DFT-LDA predicts that hexagonal CoNiAg₂ (space group P-6m2) has a D(E) averaged from about 0.2 eV below to about 0.2 eV above EF of 1.185 states/eV per atom, a spin polarization near EF of -61.38 % and a largest local spin magnetic moment μ_spin of 1.699 μB.
PBEsol+SOC gives tetragonal Pt₅CuAl₄ (space group P4/mmm) a D(E) averaged from about 0.2 eV below to about 0.2 eV above EF of 0.286 states/eV per atom.
DFT (PBEsol) predicts that orthorhombic lanthanum cobaltite (LaCoO₃) (space group Imma) (under 6 GPa) has a D(E) averaged from about 0.2 eV below to about 0.2 eV above EF of 0.725 states/eV per atom, a spin polarization near EF of -57.65 % and a largest local spin magnetic moment μ_spin of 0.881 μB.
r2SCAN meta-GGA gives trigonal AuAgIn₂ (space group P3m1) (under 1 GPa) (remark: doubtful: the cell's symmetry or starting geometry may have kept it from a lower structure) a D(E) averaged from about 0.2 eV below to about 0.2 eV above EF of 0.330 states/eV per atom and an average band velocity magnitude at EF of 9.944 10⁵ m/s.
DFT (PBEsol) gives trigonal CoCu₂Al₃ (space group P-3m1) a D(E) averaged from about 0.2 eV below to about 0.2 eV above EF of 0.293 states/eV per atom.
DFT (PBEsol) gives trigonal LaPtAlO₆ (space group P312) a D(E) averaged from about 0.2 eV below to about 0.2 eV above EF of 0.880 states/eV per atom.
HSE12s predicts that tetragonal SmRhP (space group I4₁md) (using the LaRhP cell parameters) has a D(E) averaged from about 0.2 eV below to about 0.2 eV above EF of 0.436 states/eV per atom, a spin polarization near EF of 7.61 % and a largest local spin magnetic moment μ_spin of 5.080 μB.
DFT (PBEsol) predicts that eta2-AlCu (biaxially strained by +0.75% in the (001) plane) has a D(E) averaged from about 0.2 eV below to about 0.2 eV above EF of 0.209 states/eV per atom, a strain energy of 0.992 meV atom⁻¹ and a half-trace of the in-plane stress tensor (compression negative) of 1.731 GPa.